formula  symmetry  system  functional  remark  relative energy vs. the run started from ferromagnetic order [meV per Fe atom]
FePd  R-3m  spins alternating (11-20) planes  DFT (r2SCAN)  doubtful: it includes the strain energy of another functional's geometry  269.9
W2Fe4ZnSn  R-3m  no spin  PW91  doubtful: it includes the strain energy of another functional's geometry  72.94
rhombohedral lanthanum iron oxide  -  AFM stacking of FM (0001) layers  DFT (PBE)  doubtful  -125.6
BaFeO3  #221  spin-paired calculation  BLYP  -  1205
FeSb (iron monoantimonide)  #194  AFM stacking of FM (0001) layers  WC  doubtful: it includes the strain energy of another functional's geometry  108.8
SbFeO3  #161  AFM stacking of FM (0001) layers  LAK  doubtful: it includes the strain energy of another functional's geometry  -1005
FeNbO2Se2  #10  spin-paired calculation  DFT (PBEsol)  doubtful: it includes the strain energy of another functional's geometry  33.25
B35 iron monogermanide  -  spin-paired calculation  WC  doubtful: it includes the strain energy of another functional's geometry  187.7
LuFe2O4  #166  AFM stacking of FM (10-10) layers  DFT (PBE)  doubtful: it includes the strain energy of another functional's geometry  -87.63
NaFeF3 (sodium iron trifluoride)  #63  AFM stacking of FM (001) layers  PW91  doubtful: it includes the strain energy of another functional's geometry  -17.53
Fe3Sn  #194  spin-paired calculation  RPBE  doubtful: it includes the strain energy of another functional's geometry  627.5